Simulation summary

crystal & system & functional & remark & result \\
\hline
CH$_{3}$CH$_{2}$OH* → CH$_{3}$CHOH* + H* on Ru(0001) precovered with 9.8 CO/nm² & lateral cell area: 1.02 nm² & RPBE//rev-vdW-DF2 & includes a transfer of charge that depends on the cell, and is probably overstated; the barrier may be too high, as the path starts above the reactants' lowest state & E$_{a}$,rev (from separately adsorbed products) 1.80 eV \\
Al(CH$_{3}$)$_{3}$* → Al(CH$_{3}$)$_{2}$* + CH$_{3}$* on PF$_{3}$-precovered (3.2 nm⁻²) Al/Ni-terminated NiAl(110) & lateral cell area: 0.94 nm² & RPBE//rev-vdW-DF2 & - & E$_{a}$,rev (from separately adsorbed products) 0.84 eV; energy of the activated complex relative to the reactant in the gas phase 1.38 eV; transition-state energy relative to that on the clean surface, both referenced to the gas phase 1.14 eV \\
HCl* → Cl* + H* bond scission on Si-terminated NbSi$_{2}$ (10$\bar{1}$2) pre-covered with 9.1 Cl nm⁻² & lateral cell area: 1.53 nm² & RPBE//rev-vdW-DF2 & the surface itself rearranges; the layer rearranges into a higher form than its reference, and a lower one may exist; the layer rearranges into a lower form than its reference; the layer has a lower arrangement that the search missed; counts from the reactant's rearranged layer; the search may have missed a lower arrangement of the layer; may include a further rebuilding of the surface & E$_{a}$,rev (from separately adsorbed products) 2.36 eV \\
the reaction SiH2I2* → SiH2I* + I* on Co/Si-terminated CoSi(100) precovered with 1.9 (Cp) per nm² & 1.56 nm² cell & r2SCAN+rVV10//rev-vdW-DF2 & the same calculation in rev-vdW-DF2 missed its lab check on clean surfaces' barriers; the barrier may be too high, as the path starts above the reactants' lowest state; the slab's lower magnetic state isn't used & E$_{a}$,rev (from separately adsorbed products) 1.24 eV; energy of the activated complex relative to the reactant in the gas phase -2.02 eV \\
Mo(PF$_{3}$)$_{6}$(ads) → Mo(PF$_{3}$)$_{5}$(ads) + PF$_{3}$(ads) on O-covered Mo(110), initial O coverage 6.8 atoms nm⁻² & lateral cell area: 1.75 nm² & RPBE//rev-vdW-DF2 & a bond is so stretched that an adsorbate may be little more than its pieces & E$_{a}$,rev (from separately adsorbed products) 0.08 eV \\
the reaction CH3OH* → CH3O* + H* on Ir(111) precovered with 2.9 CH2CHCH2 per nm² & 1.03 nm² cell & RPBE//rev-vdW-DF2 & - & E$_{a}$,rev (from separately adsorbed products) 0.41 eV \\
reaction Si$_{3}$H$_{8}$* → SiH$_{3}$SiH$_{2}$SiH$_{2}$* + H* on Si-terminated tetragonal MoSi$_{2}$(112) precovered with 1.8 C$_{6}$H$_{6}$ per nm² & lateral cell area: 1.65 nm² & rev-vdW-DF2 & this method missed its lab check on clean surfaces' barriers; an adsorbed state may be short-lived & E$_{a}$,rev (from separately adsorbed products) 1.42 eV \\
the reaction SiH2SiH2* → 2 SiH2* on Ni-terminated δ-Ni2Si(100) (axes b < a < c) precovered with 13.4 Si per nm² & 1.05 nm² cell & r2SCAN+rVV10//rev-vdW-DF2 & the same calculation in rev-vdW-DF2 missed its lab check on clean surfaces' barriers; the barrier may be too high, as the path starts above the reactants' lowest state; the saddle has no imaginary mode on a rigid slab & E$_{a}$,rev (from separately adsorbed products) 1.19 eV; transition-state energy relative to that on the clean surface, both referenced to the gas phase 2.13 eV \\
the reaction SiH3Cl* → SiH2Cl* + H* on Ni/Si-terminated NiSi(111) precovered with 6.9 Cl per nm² & 1.16 nm² cell & rev-vdW-DF2 & this method missed its lab check on clean surfaces' barriers; the layer rearranges into a higher form than its reference, and a lower one may exist & E$_{a}$,rev (from separately adsorbed products) 0.63 eV \\
SiH$_{4}$* → SiH$_{3}$* + H* on F-precovered, Si-terminated tetragonal WSi$_{2}$(112) (16.9 F/nm²) & lateral cell area: 1.24 nm² & optB88-vdW//rev-vdW-DF2 & the same calculation in rev-vdW-DF2 missed its lab check on clean surfaces' barriers; the surface itself rearranges; the layer rearranges into a lower form than its reference; the layer rearranges into a higher form than its reference, and a lower one may exist; the layer has a lower arrangement that the search missed; may include a further rebuilding of the surface & E$_{a}$,rev (from separately adsorbed products) 1.50 eV \\
reaction RhCl(CO)* → RhCl* + CO* on Al/Rh-terminated RhAl(110) precovered with 4.0 Cl per nm² & lateral cell area: 1.01 nm² & RPBE//rev-vdW-DF2 & the barrier may be too high, as the path starts above the reactants' lowest state & E$_{a}$,rev (from separately adsorbed products) 0.66 eV; transition-state energy relative to that on the clean surface, both referenced to the gas phase 0.53 eV \\
AlH(CH$_{3}$)$_{2}$* dissociation into Al(CH$_{3}$)$_{2}$* and H* on Al-terminated RuAl(100) with 16.7 preadsorbed O atoms per nm² & lateral cell area: 1.07 nm² & r2SCAN+rVV10//rev-vdW-DF2 & the same calculation in rev-vdW-DF2 missed its lab check on clean surfaces' barriers; the surface itself rearranges; the layer rearranges into a lower form than its reference; an adsorbed state may be short-lived; the layer has a lower arrangement that the search missed; only an estimate, as no saddle converged & E$_{a}$,rev (from separately adsorbed products) 1.88 eV \\